Simulation summary

compound, system, method, remark, result
Ga dangling bond (backed by two As and one O) with added F near the interface of Al2O3 on Ga-terminated GaAs(001), "0.5 Å into the GaAs from interface 2, the lower cation-terminated (001) face of GaAs against Al2O3", HSE06, "one site in one model; the site was built around H, so may be tight; a lower structure may be missing; not checked against measurements", "passivation reaction energy (negative if exothermic) exchanging atoms with F2 molecules (Fermi level at mid-gap of GaAs) -4.42 eV; passivation reaction energy (negative if exothermic) from HF, releasing 1/2 H2 (Fermi level at mid-gap of GaAs) -1.52 eV"
a Ge dangling bond (backed by three Si) with added F near the interface of SiO2 on relaxed Si0.75Ge0.25(001), 0.6 Å into the Si0.75Ge0.25 from interface 2, HISS, "one site in one model; the site was built around H, so may be tight; a lower structure may be missing; not checked against measurements", "passivation reaction energy (negative if exothermic) exchanging atoms with F2 molecules (Fermi level at mid-gap of Si0.75Ge0.25) -3.95 eV; passivation reaction energy (negative if exothermic) from HF, releasing 1/2 H2 (Fermi level at mid-gap of Si0.75Ge0.25) -0.91 eV"
"regular Si–Si bond with a single additional F atom, near the SiO2/unstrained Si0.25Ge0.75(001) interface", 0.7 Å into the Si0.25Ge0.75 from interface 2, HISS, one site in one model; the passivant doesn't stay bonded at the defect; the defect moves or rebonds away from this site; not checked against measurements, "passivation reaction energy (negative if exothermic) exchanging atoms with F2 molecules (Fermi level at mid-gap of Si0.25Ge0.75) -3.35 eV; passivation reaction energy (negative if exothermic) from HF, releasing 1/2 H2 (Fermi level at mid-gap of Si0.25Ge0.75) -0.31 eV"
"interfacial N dangling bond backed by two Ga and one Al, with F added, in SiO2 on the polar faces of Al0.25Ga0.75N", "1.1 Å into the Al0.25Ga0.75N from interface 2, the N face, (000-1), of Al0.25Ga0.75N against SiO2", r2SCAN, "one site in one model; the site was built around H, so may be tight; a lower structure may be missing; the passivant doesn't stay bonded at the defect; the defect moves or rebonds away from this site; not checked against measurements", "passivation reaction energy (negative if exothermic) exchanging atoms with F2 molecules (Fermi level at mid-gap of Al0.25Ga0.75N) -1.28 eV; passivation reaction energy (negative if exothermic) from HF, releasing 1/2 H2 (Fermi level at mid-gap of Al0.25Ga0.75N) 1.54 eV"
Si2N2O/Si(001) interface, "Si dangling bond (backed by three Si, a centre of the Pb family) with added F near the interface, 0.9 Å into the Si from interface 1", r2SCAN, "one site in one model; the site was built around H, so may be tight; a lower structure may be missing; not checked against measurements", "passivation reaction energy (negative if exothermic) exchanging atoms with F2 molecules (Fermi level at mid-gap of Si) -4.66 eV; passivation reaction energy (negative if exothermic) from HF, releasing 1/2 H2 (Fermi level at mid-gap of Si) -1.85 eV"
an O vacancy with added F near the interface of orthorhombic Hf0.5Zr0.5O2(100) on amorphous SiO2, 5.9 Å into the orthorhombic Hf0.5Zr0.5O2 from interface 1, r2SCAN, one site in one model; not checked against measurements, "passivation reaction energy (negative if exothermic) exchanging atoms with F2 molecules (Fermi level at mid-gap of orthorhombic Hf0.5Zr0.5O2) -5.77 eV; passivation reaction energy (negative if exothermic) from HF, releasing 1/2 H2 (Fermi level at mid-gap of orthorhombic Hf0.5Zr0.5O2) -2.95 eV"
an O vacancy with added F near the interface of HfO2 on GaN(0001), "0.8 Å into the amorphous HfO2 from interface 1, the Ga face, (0001), of GaN against HfO2", HISS, one site in one model; includes a wider rearrangement of the stack; a lower structure may be missing; not checked against measurements, "passivation reaction energy (negative if exothermic) exchanging atoms with F2 molecules (Fermi level at mid-gap of GaN) -5.64 eV; passivation reaction energy (negative if exothermic) from HF, releasing 1/2 H2 (Fermi level at mid-gap of GaN) -2.60 eV"
N vacancy with added F near the interface of SiO2 on the polar faces of GaN, "3.9 Å into the GaN from interface 1, the Ga face, (0001), of GaN against SiO2", HSE06, one site in one model; not checked against measurements, "passivation reaction energy (negative if exothermic) exchanging atoms with F2 molecules (Fermi level at mid-gap of GaN) -4.30 eV; passivation reaction energy (negative if exothermic) from HF, releasing 1/2 H2 (Fermi level at mid-gap of GaN) -1.40 eV"
Si dangling bond (backed by three Si) with added F near the interface of HfO2/SiO2 on Si(001), "0.6 Å into the Si from interface 1, the upper (001) face of Si against SiO2", HSE06, "one site in one model; the site was built around H, so may be tight; a lower structure may be missing; not checked against measurements", "passivation reaction energy (negative if exothermic) exchanging atoms with F2 molecules (Fermi level at mid-gap of Si) -4.88 eV; passivation reaction energy (negative if exothermic) from HF, releasing 1/2 H2 (Fermi level at mid-gap of Si) -1.97 eV"
an N vacancy with added F near the interface of Si3N4 on Si(001), 0.3 Å into the amorphous Si3N4 from interface 1, HSE06, one site in one model; the defect moves or rebonds away from this site; includes a wider rearrangement of the stack; its depth differs with its charge; not checked against measurements, "passivation reaction energy (negative if exothermic) exchanging atoms with F2 molecules (Fermi level at mid-gap of Si) -5.78 eV; passivation reaction energy (negative if exothermic) from HF, releasing 1/2 H2 (Fermi level at mid-gap of Si) -2.88 eV"
"O-deficient site (V_O) with 2 F added, close to the a-SiO2/a-InGaZnO4 interface", 6.3 Å into the amorphous InGaZnO4 from interface 2, HSE06, one site in one model; an unsure charge correction; a lower structure may be missing; its depth differs with its charge; not checked against measurements, "passivation reaction energy (negative if exothermic) exchanging atoms with F2 molecules (Fermi level at mid-gap of amorphous InGaZnO4) -4.44 eV; passivation reaction energy (negative if exothermic) from 2 HF, releasing H2 (Fermi level at mid-gap of amorphous InGaZnO4) 1.37 eV"
N dangling bond plus added F (two Si back-bonds) near the Si3N4/GaN polar-face interfaces, "2.5 Å into the amorphous Si3N4 from interface 2, the N face, (000-1), of GaN against Si3N4", HSE06, "one site in one model; the site was built around H, so may be tight; a lower structure may be missing; the passivant doesn't stay bonded at the defect; the defect moves or rebonds away from this site; not checked against measurements", "passivation reaction energy (negative if exothermic) exchanging atoms with F2 molecules (Fermi level at mid-gap of GaN) -4.85 eV; passivation reaction energy (negative if exothermic) from HF, releasing 1/2 H2 (Fermi level at mid-gap of GaN) -1.94 eV"
an O vacancy with added F near the interface of monoclinic HfO2(001) on amorphous SiO2, 0.2 Å into the monoclinic HfO2 from interface 1, HSE06, one site in one model; the defect moves or rebonds away from this site; includes a wider rearrangement of the stack; its depth differs with its charge; not checked against measurements, "passivation reaction energy (negative if exothermic) exchanging atoms with F2 molecules (Fermi level at mid-gap of monoclinic HfO2) -2.67 eV; passivation reaction energy (negative if exothermic) from HF, releasing 1/2 H2 (Fermi level at mid-gap of monoclinic HfO2) 0.23 eV"